RhAl [Pm3̄m, no. 221], under uniaxial tension along [110], all other stress components relaxed
functional: DFT-PBEsol
remark: the same calculation in r2SCAN missed its lab check; in r2SCAN an instability sets in before the peak
ideal tensile strength (first peak of the true stress): 33.8 GPa

Σ9 (221)[11̄0] symmetric tilt GB in fcc Au with substitutional Tl, 0 K tensile test normal to the grain boundary with no lateral cell relaxation, one Tl atom for every 0.51 nm² of boundary, 76-site bicrystal model measuring 5.8 Å in its narrowest direction with a boundary every 13 Å
functional: DFT-PBEsol
remark: not checked against measurements; usually a few % past an instability
ideal tensile strength (the highest normal stress): 10.9 GPa

Si [P6₃/mmc, no. 194], hexagonal-diamond structure, in tension along [2-1-10], other stresses relaxed
functional: DFT-r2SCAN
remark: this method missed its lab check
ideal tensile strength (first peak of the true stress): 22.3 GPa
ratio of the ideal strength to the Young's modulus: 0.122

Σ = 5 (210) symmetric tilt boundary about [001] in fcc copper decorated with substitutional selenium, 0 K tensile test normal to the grain boundary with no lateral cell relaxation, one Se atom for every 0.14 nm² of boundary, 30-site bicrystal model measuring 3.6 Å in its narrowest direction with a boundary every 12 Å
functional: DFT-PBEsol
remark: not checked against measurements; a rearranged structure's, as it gave way in part first, so it may depend much on the loading steps; less sure, as a step didn't converge; usually a few % past an instability
ideal tensile strength (the highest normal stress): 9.8 GPa

perfect crystal of L12 Al3Sc, normal tension on (210) at 0 K, lateral lattice clamped, no shear, smallest repeating cell (slip-free)
functional: DFT-PBEsol
remark: not checked against measurements
ideal tensile strength (the highest normal stress): 16.6 GPa

Fe [Im-3m], in tension along [110], other stresses relaxed
functional: DFT-PBEsol
remark: this method missed its lab check; functionals differ widely for this metal; in PBEsol an instability sets in before the peak
ideal tensile strength (first peak of the true stress): 38.3 GPa
ratio of the ideal strength to the Young's modulus: 0.132

Zr substituting for Ni at the Σ5 (210)[001] symmetric tilt grain boundary in CsCl-type NiAl, 0 K tensile test normal to the grain boundary with no lateral cell relaxation, one Zr atom for every 0.37 nm² of boundary, 88-site bicrystal model measuring 5.7 Å in its narrowest direction with a boundary every 14 Å
functional: RPBE
remark: not checked against measurements; a rearranged structure's, as it gave way in part first, so it may depend much on the loading steps; usually a few % past an instability
ideal tensile strength (the highest normal stress): 12.2 GPa

Ru [P6₃/mmc, no. 194], ordered alloy with P substituting for 1 of 16 Ru atoms, neutral Ru15P cell of symmetry Pm, in tension along [0001], other stresses relaxed
functional: RPBE
remark: not checked against measurements; the cell distorts with no load, and only one orientation of that was followed; earlier instabilities weren't tested; the pure host has one before its peak
ideal tensile strength (first peak of the true stress): 27.7 GPa
engineering tensile strain at the peak stress: 10 %
change in the ideal tensile strength from the pure host's: -30.4 %